Sc2Au2Zn3 (#12) by DFT (PBEsol) (remark: without LO-TO splitting) => highest Γ-point phonon frequency 228 cm^-1
La2Pd2Cu (#71) by r2SCAN meta-GGA (remark: without LO-TO splitting) => highest Γ-point phonon frequency 169 cm^-1
VRh5 (#65) by DFT (PBEsol) (remark: without LO-TO splitting) => highest Γ-point phonon frequency 273 cm^-1
VPd2Zn (#123) by DFT (PBEsol) (remark: without LO-TO splitting) => highest Γ-point phonon frequency 274 cm^-1
YScAuAg (F-43m) by PET-MAD-S 1.6 (machine-learned potential) (remark: without LO-TO splitting) => highest Γ-point phonon frequency 184 cm^-1
Sc3Zr2N4 (R-3m) by DFT (PBEsol) (remark: without LO-TO splitting) => highest Γ-point phonon frequency 581 cm^-1
Mg4La2PtPd (#38) by DFT (PBEsol) (remark: without LO-TO splitting) => highest Γ-point phonon frequency 251 cm^-1
NbFeIrAl (#216) by DFT (PBEsol) (remark: without LO-TO splitting) => highest Γ-point phonon frequency 308 cm^-1
HfCo2Al5 (I4/mmm) by DFT (PBEsol) (remark: without LO-TO splitting) => highest Γ-point phonon frequency 386 cm^-1
RbTlI2 (#160) by DFT (PBEsol) (remark: without LO-TO splitting) => highest Γ-point phonon frequency 80 cm^-1
MnCo2Al3 (P4/mmm) by DFT (PBEsol) (remark: without LO-TO splitting) => highest Γ-point phonon frequency 411 cm^-1
Sc6PtSe5 (C2/m) by PET-MAD-S 1.6 (machine-learned potential) (remark: without LO-TO splitting) => highest Γ-point phonon frequency 218 cm^-1
HfTi2SiO8 (#44) by DFT (PBEsol) (remark: without LO-TO splitting) => highest Γ-point phonon frequency 833 cm^-1
CaNbBi2O8 (Cmmm) by SevenNet-0 (machine-learned potential) (remark: without LO-TO splitting) => highest Γ-point phonon frequency 681 cm^-1
Co4Pt4Ni (#139) by PET-OMat-S (machine-learned potential) (remark: without LO-TO splitting) => highest Γ-point phonon frequency 232 cm^-1
MoTlOI4 (#5) by rVV10 (remark: not the ground state; without LO-TO splitting) => highest Γ-point phonon frequency 642 cm^-1
In2GaAlS6 (#15) by DFT (PBEsol) (remark: without LO-TO splitting) => highest Γ-point phonon frequency 476 cm^-1
AuCu2Sn4 (R-3m) by DFT (PBEsol) (remark: without LO-TO splitting) => highest Γ-point phonon frequency 177 cm^-1
PtAu4Ag4 (I4/mmm) by DFT (PBEsol) (remark: without LO-TO splitting) => highest Γ-point phonon frequency 164 cm^-1
Lu2Zr2O7 (#12) by SevenNet-l3i5+D3(BJ) (machine-learned potential) (remark: without LO-TO splitting) => highest Γ-point phonon frequency 865 cm^-1
Zr5AlPb2 (#140) by DFT (PBEsol) (remark: without LO-TO splitting) => highest Γ-point phonon frequency 351 cm^-1
Sn5S6 (#12) by DFT (PBEsol) (remark: without LO-TO splitting) => highest Γ-point phonon frequency 243 cm^-1
Rh2CoSe6 (#12) by MACE-MPA-0 (machine-learned potential) (remark: without LO-TO splitting) => highest Γ-point phonon frequency 215 cm^-1
Ti3Ir2CuGaAl2 (#38) by PET-MAD-S 1.6 (machine-learned potential) (remark: without LO-TO splitting) => highest Γ-point phonon frequency 341 cm^-1